Calculated properties

| formula | symmetry | system | functional | volume [Å³ per atom] |
|---|---|---|---|---|
| tetragonal Cs2TaOBr5 | I4mm | at p = 4.5 GPa | SG4 | 27.2 |